First-principles data

## amorphous ternary oxide containing gallium and zinc in a mole ratio of 2 to 1, Ga atom (neighbours O at 1.83, 1.84, 1.88 and 1.92 Å; nearest metal Ga at 3.09 Å; 2.63 Å from the defect) at an O vacancy (charge +2; the missing O was bonded to 2 Ga and 1 Zn; nearest metals Ga at 2.3 Å, Ga at 2.5 Å, Ga at 2.6 Å, Zn at 3.1 Å and Ga at 3.4 Å)
r2SCAN results
remark: not checked against measurements; a learned potential made the glass; without the cell's charged background, about 0.2 eV higher per unit of positive charge; with the core hole its sign may differ
initial-state Ga 1s core-level shift (CLS) from the mean Ga binding energy in the defect-free film: 0.46 eV
ΔEB(Ga 1s, initial state) with respect to the same site in the defect-free cell: 0.49 eV

## amorphous ternary oxide containing gallium and zinc in a mole ratio of 5 to 1, Ga atom (neighbours O at 1.84, 1.89, 1.89, 1.93 and 2.23 Å; nearest metal Ga at 2.86 Å; 3.77 Å from the defect) at an O vacancy (charge +2; the missing O was bonded to 3 Ga; nearest metals Ga at 2.1 Å, Ga at 2.6 Å, Ga at 2.7 Å, Ga at 2.9 Å and Ga at 3.8 Å)
r2SCAN results
remark: not checked against measurements; a learned potential made the glass; includes a lasting rearrangement of the glass; without the cell's charged background, about 0.2 eV higher per unit of positive charge; with the core hole its sign may differ
initial-state Ga 1s core-level shift (CLS) from the mean Ga binding energy in the defect-free film: 0.07 eV
ΔEB(Ga 1s, initial state) with respect to the same site in the defect-free cell: 0.62 eV

## InGaZnO4 in the amorphous phase, Ga atom (bonded to 4 O; 2.49 Å from the defect) at an O vacancy (charge +2; the missing O was bonded to 1 In, 1 Ga and 2 Zn; nearest metals Zn at 2.2 Å, Zn at 2.4 Å, Ga at 2.5 Å, In at 2.6 Å and Ga at 3.5 Å)
r2SCAN results
remark: not checked against measurements; a learned potential made the glass; without the cell's charged background, about 0.2 eV higher per unit of positive charge; with the core hole its sign may differ
initial-state Ga 1s core-level shift (CLS) from the mean Ga binding energy in the defect-free film: 0.33 eV
ΔEB(Ga 1s, initial state) with respect to the same site in the defect-free cell: 0.16 eV

## amorphous ternary oxide containing indium and gallium in a mole ratio of 1 to 5, Ga atom (bonded to 4 O; 3.41 Å from the defect) (the lower in shift of 2 such) at an O vacancy with two H 4.0 and 5.8 Å away (charge +2; as one H on metal and a hydroxyl; the missing O was bonded to 3 Ga; the metals nearest to the vacant site are Ga at 2.1 Å, Ga at 2.2 Å, Ga at 2.6 Å, Ga at 2.8 Å and Ga at 3.0 Å)
r2SCAN results
remark: not checked against measurements; a learned potential made the glass; includes a lasting rearrangement of the glass; without the cell's charged background, about 0.2 eV higher per unit of positive charge; with the core hole its sign may differ
initial-state Ga 1s core-level shift (CLS) from the mean Ga binding energy in the defect-free film: 0.19 eV
ΔEB(Ga 1s, initial state) with respect to the same site in the defect-free cell: 0.23 eV

## amorphous ternary oxide containing gallium and zinc in a mole ratio of 1 to 2, Ga atom (bonded to 4 O; 2.80 Å from the defect) at interstitial H (charge -1; as a hydroxyl; nearest metals Ga at 2.4 Å, Ga at 2.5 Å, Zn at 2.8 Å, Ga at 2.8 Å and Zn at 3.3 Å)
r2SCAN results
remark: not checked against measurements; a learned potential made the glass; it may ionize in a larger cell; metals trap two of the electrons, and in HSE06 such forms are almost never as stable as charge +1; includes a lasting rearrangement of the glass; without the cell's charged background, about 0.2 eV higher per unit of positive charge; with the core hole its sign may differ
initial-state Ga 1s core-level shift (CLS) from the mean Ga binding energy in the defect-free film: -0.11 eV
ΔEB(Ga 1s, initial state) with respect to the same site in the defect-free cell: 0.16 eV